Calculated properties

When SrAuZn11 [#2] is calculated with r²SCAN, the electronic DOS in a window of about ±0.4 eV centered on the Fermi energy is 0.301 states/eV per atom.
When neutral antisite Pt on the Rh sublattice in Mo2RhPt [#123] (32-atom cell) is calculated with HISS, the electronic DOS in a window of about ±0.4 eV centered on the Fermi energy is 0.458 states/eV per atom.
When Mo2CrWMn2Al2 [#115] is calculated with GGA-PBEsol, the electronic DOS in a window of about ±0.4 eV centered on the Fermi energy is 0.870 states/eV per atom, the spin polarisation in the vicinity of the Fermi level is -30.38 %, the maximum local spin moment is 1.524 Bohr magnetons and the formation energy referenced to the F-43m phases of MoCrMnAl and MoWMnAl is 10.17 meV/atom.
We ran GGA-PBEsol on Ru-site Re in hexagonal perovskite Ba3LaRu2O9 (1 in 4) and found that its electronic DOS in a window of about ±0.4 eV centered on the Fermi energy is 0.401 states/eV per atom, its spin polarisation in the vicinity of the Fermi level is -45.30 %, its total spin magnetic moment of the cell is 3 Bohr magnetons and its maximum local spin moment is 0.749 Bohr magnetons.
We ran BEEF-vdW on neutral antisite vanadium on the Zn sublattice (next to 2 Cu, 2 V and 8 Zn) in VCuZn6 [#123] (32-atom cell) and found that its electronic DOS in a window of about ±0.4 eV centered on the Fermi energy is 0.478 states/eV per atom.
When V5MnSi2 [#115] is calculated with HSEsol (remark: doubtful: the average over energy may be far from the value at the Fermi level itself, and can even change the other way), the electronic DOS in a window of about ±0.4 eV centered on the Fermi energy is 0.446 states/eV per atom.
When Ni-site Ag in C15 CeNi2 (1 in 16) is calculated with HSE, the electronic DOS in a window of about ±0.4 eV centered on the Fermi energy is 0.900 states/eV per atom.
We ran r²SCAN on Ti2CoNiPt4Al4 [#8] (remark: doubtful: the average over energy may be far from the value at the Fermi level itself, and can even change the other way) and found that its electronic DOS in a window of about ±0.4 eV centered on the Fermi energy is 0.649 states/eV per atom.
We ran r²SCAN+SOC on a neutral missing Au atom in SrPd3Au2 [#191] (36-atom cell) and found that its electronic DOS in a window of about ±0.4 eV centered on the Fermi energy is 0.560 states/eV per atom.
When Ta4CoP [#124] is calculated with LDA, the electronic DOS in a window of about ±0.4 eV centered on the Fermi energy is 0.741 states/eV per atom.
We ran r²SCAN+rVV10 on a neutral Mn-on-Pd antisite (site 5 of 5) in Mn3Pd12Sb [P4/mmm] (32-atom cell) and found that its electronic DOS in a window of about ±0.4 eV centered on the Fermi energy is 0.599 states/eV per atom, its spin polarisation in the vicinity of the Fermi level is -13.01 %, its total spin magnetic moment of the cell is 34.09 Bohr magnetons and its maximum local spin moment is 4.288 Bohr magnetons.
We ran GGA-PBEsol on a neutral missing Sn atom (10-fold site) in PdNi2Sn4 [#166] (28-atom cell) and found that its electronic DOS in a window of about ±0.4 eV centered on the Fermi energy is 0.410 states/eV per atom.
When Sn substituting for Cr in Cr2InTe4 [I41/amd] (1 in 8) is calculated with r²SCAN, the electronic DOS in a window of about ±0.4 eV centered on the Fermi energy is 0.333 states/eV per atom, the spin polarisation in the vicinity of the Fermi level is 66.38 %, the total spin magnetic moment of the cell is 23.35 Bohr magnetons and the maximum local spin moment is 3.637 Bohr magnetons.
When A15 Mo3Si [Pm-3n] is calculated with HISS, the electronic DOS in a window of about ±0.4 eV centered on the Fermi energy is 0.356 states/eV per atom.
We ran r²SCAN on Pt substituting for Rh in NbRhSi [Pnma] (1 in 8) and found that its electronic DOS in a window of about ±0.4 eV centered on the Fermi energy is 0.376 states/eV per atom.
We ran r²SCAN+SOC on a neutral missing Sc atom in Sc2PdCu [#123] (32-atom cell) and found that its electronic DOS in a window of about ±0.4 eV centered on the Fermi energy is 0.669 states/eV per atom.